Calculated properties

* zinc blende cadmium telluride, In_Cd-V_Cd associate, charge state -1: r2SCAN (remark: such values missed their lab check, which had only other elements) initial-state Te 3d core-level binding energy shift relative to the pristine crystal for an atom 1.4 Å from the defect center -0.29 eV, average change in tellurium 3d binding energy from its perfect-crystal value for 2 atoms 3.4 Å from the defect center (initial-state approximation) -0.73 eV, average change in tellurium 3d binding energy from its perfect-crystal value for 2 atoms 3.7 Å from the defect center (initial-state approximation) 0.05 eV, average change in cadmium 3d binding energy from its perfect-crystal value for 2 atoms 3.9 Å from the defect center (initial-state approximation) -0.26 eV, average change in cadmium 3d binding energy from its perfect-crystal value for 2 atoms 4.0 Å from the defect center (initial-state approximation) -0.32 eV, initial-state Te 3d core-level binding energy shift relative to the pristine crystal for an atom 4.6 Å from the defect center -0.77 eV